Calculated properties

Rh3Pd2B2 in C2/m / r2SCAN / bulk modulus B: 217 GPa
Sc2Zr2BiSb in I4mm / r2SCAN / bulk modulus B: 82 GPa
CeCoSb2 in P4/nmm / r2SCAN / bulk modulus B: 50 GPa
LaPd2PtGe in I4mm / r2SCAN / bulk modulus B: 131 GPa